{"compound": "triclinic ZrHfO4", "space_group": "P-1", "system": "W on the Zr site", "method": "the study of a defect in HSE06 (with r²SCAN's lattice and size correction)", "defect's donor level by HSE06, below the conduction-band bottom [eV]": 2.09, "defect's acceptor level by HSE06, above the valence-band top [eV]": 5.10, "defect's deepest level by HSE06, from the nearer band edge [eV]": 2.65}
{"compound": "polar orthorhombic ZrO2", "system": "Cl on the O site", "method": "the study of a defect in HSE06 (with r²SCAN's lattice and size correction)", "defect's donor level by HSE06, below the conduction-band bottom [eV]": 0.54, "defect's acceptor level by HSE06, above the valence-band top [eV]": 4.99, "defect's deepest level by HSE06, from the nearer band edge [eV]": 0.54}
{"compound": "orthorhombic TiTm2O5", "space_group": "Pnma", "system": "Fe at an interstitial site", "method": "the study of a defect in HSE06 (with r²SCAN's lattice and size correction)", "remark": "4f levels left out", "defect's donor level by HSE06, below the conduction-band bottom [eV]": 1.01, "defect's deepest level by HSE06, from the nearer band edge [eV]": 2.33}
{"compound": "β-Al2TiO5", "space_group": "Cmcm", "system": "interstitial S", "method": "the study of a defect in HSE06 (with r²SCAN's lattice and size correction)", "defect's donor level by HSE06, below the conduction-band bottom [eV]": 1.87, "defect's acceptor level by HSE06, above the valence-band top [eV]": 3.66, "defect's deepest level by HSE06, from the nearer band edge [eV]": 1.87}
{"compound": "monoclinic Be2ZnSe3", "space_group": "Cc", "system": "Sb on the Se site", "method": "the study of a defect in HSE06 (on r²SCAN's structures)", "defect's donor level by HSE06, below the conduction-band bottom [eV]": 2.82, "defect's acceptor level by HSE06, above the valence-band top [eV]": 1.19, "defect's deepest level by HSE06, from the nearer band edge [eV]": 1.19}
{"compound": "monoclinic Ga2Cu2Te3S", "space_group": "C2", "system": "F at an interstitial site", "method": "the study of a defect in HSE06 (with r²SCAN+rVV10's lattice and size correction)", "defect's donor level by HSE06, below the conduction-band bottom [eV]": 1.47, "defect's acceptor level by HSE06, above the valence-band top [eV]": 0.09, "defect's deepest level by HSE06, from the nearer band edge [eV]": 0.09}
{"compound": "monoclinic Be2Ge2As3P", "space_group": "C2", "system": "Se on the P site", "method": "a hydrogen-like model (on r²SCAN's band mass)", "remark": "a hydrogen-like estimate", "defect's donor level by HSE06, below the conduction-band bottom [eV]": 0.04, "defect's deepest level by HSE06, from the nearer band edge [eV]": 0.04}
{"compound": "24R-SiC", "space_group": "R3m", "system": "Fe on Si's site", "method": "the study of a defect in HSE06 (with r²SCAN's lattice and size correction)", "defect's donor level by HSE06, below the conduction-band bottom [eV]": 2.22, "defect's acceptor level by HSE06, above the valence-band top [eV]": 0.99, "defect's deepest level by HSE06, from the nearer band edge [eV]": 0.99}